First-principles data

We ran DFT-r2SCAN on B₃As₂Sb in No. 44 ((010) biaxial strain, ε = +2.4%) and found that its a-axis length is 3.578 Å, its lattice parameter b is 10.42 Å, its cell parameter along the c axis is 5.068 Å, its volumetric mass density is 5.344 g/cm^3, its mean distance to the closest neighbouring atom is 2.118 Å and its minimum distance from B to its nearest neighbors is 2.085 Å.
We ran DFT-HSE06 on Na₂CdPbO₄ in No. 121 and found that its E_form is -1.14 eV/atom.
When Sr₂Ag₃In in No. 8 is calculated with PET-OMat-S (machine-learned potential), the lowest zone-centre optic mode frequency (negative when imaginary) is 52.49 cm^-1.
We ran DFT-PBEsol on V₂Nb₂CN₃ in No. 38 and found that its V/N is 9.7 Å³ per atom.
We ran r²SCAN-L on TiMnIrNi in No. 47 (remark: not the ground state; doubtful: it includes the strain energy of another functional's geometry) and found that its E_form is -0.53 eV/atom.
When Mn₅SbAs₄ in No. 71 is calculated with AM05, the net magnetic moment μ is 1.89 μB/atom.
We ran DFT-HSE06 on TiVGe in I4/mmm (remark: doubtful: it includes the strain energy of another functional's geometry) and found that its E_form is -0.68 eV/atom.
When Ta₄Nb₂C₃ in No. 156 is calculated with r²SCAN+SOC, the E_form is -0.70 eV/atom.
When rutile VO₂ ((110) biaxial strain, ε = -0.75%) is calculated with DFT-PBEsol (remark: without LO-TO splitting), the ω_max(Γ) is 713 cm^-1. Experiment gives unstrained VO2 (low-temperature phase, P21/c) a highest zone-centre phonon of 710 cm⁻¹ (infrared-active, E perpendicular to a_m, infrared spectroscopy).
When BaYCa₂Pt in No. 123 is calculated with DFT-HSE06, the computed bandgap energy is 0.00 eV.
When SiSbTe₃ in No. 11 is calculated with r²SCAN+rVV10, the V/N is 29.5 Å³ per atom.
When Ga3AlN4 in P-43m (+1.6% biaxial strain in the (001) plane) is calculated with PET-OMat-S (machine-learned potential), the energy difference ΔE with respect to the unstrained lattice is 4.726 meV per atom and the mean in-plane normal stress in the tension-positive convention is 4.065 GPa.